Q: What does r2SCAN give for the Ge_Al defect (site 2 of 2) in In3GaAl2As6 (Pm) (1-in-4 replacement)?
A: The lattice constant a is 7.235 Å, the lattice constant b is 4.195 Å, the lattice constant c is 10.20 Å, the mean distance from the doped site to its 4 nearest neighbours is 2.535 Å and the change in volume per atom is 1.263 %.